Computed values

When an ultrathin sheet of Bi6Sb2Se11S is calculated with PBEsol+D3(BJ) (remark: doubtful: it includes the strain energy of another functional's geometry), the energy of mixing from Bi3SbSe6 and Bi3SbS6 as such sheets is 3.335 meV/atom.